When a tetragonal BaTiO3(001) thin film (space group P4mm) with platinum (001) top and bottom electrodes shorted together (17 cation planes thick, ending in BaO, at -3% biaxial strain, fcc Pt strained to fit the film, abrupt single-domain model, at the interface that the polarization points toward) is calculated with r2SCAN+rVV10 (remark: not checked against measurements), the areal density of contacts between barium in the film and platinum in the electrode is 33.8 per nm², the minimum distance between Ba in the film and Pt in the electrode is 3.10 Å and the mean separation of film Ba and electrode Pt atoms in contact across the interface is 3.90 Å.